DFT results

Compound  System  Theory  Remark  Harmonic wavenumber [cm-1]
α-cristobalite SiO2(101) surface with 4.9 single silanol groups per nm²  band of the Si-O stretch of OH bonded to Si (one mode per cell) at the reacting site after the step O-HfCl(OH)2* + H2O → O-Hf(OH)3* + HCl (earlier: HfCl4 binds at O-H and loses Cl as HCl, then H2O replaces the grafted group's Cl with OH, releasing HCl (twice)), cell covering 1.6 square nanometres  rev-vdW-DF2  such values missed their lab check in r2SCAN+rVV10; the product may have lower forms  925